Computed values

## [CoI2(H2O)4] species in an aqueous medium, octahedral coordination, spin quartet
B3LYP-D4/C-PCM with 12 explicit outer waters results
mean bond length from Co to I: 2.941 Å
mean bond length from Co to water: 2.111 Å
number of hydrogen bonds donated to the outer waters: 7
number of hydrogen bonds accepted from the outer waters: 5